Calculated properties

[r2SCAN+rVV10] clean (111) facet of Cu, tricarbonyl(trimethylenemethane)ruthenium adsorbed on a full inhibitor layer of hexafluoroacetylacetone (enol) (bound by Hhfac → C5HO2F6* + ½ H2; 2.7 per nm²), less one molecule per cell,, 1.48 nm² supercell (remark: the inhibitors move aside, over an unknown barrier): shortest C–Cu distance between the molecule and the surface (C in the molecule, Cu in the surface) = 2.08 angstrom, z-position of the precursor Ru relative to the top heavy atom of the undisturbed layer = -2.6 angstrom, net charge of the adsorbed molecule by Bader charge analysis = -0.54 e